Computed values

Calculations on neutral H in an interstitial position in Co₆NbTi [Fm3̄m, No. 225] (calculated in a cell of 32 atoms) with DFT-r2SCAN yield a largest shift of a host atom of 0.022 Å.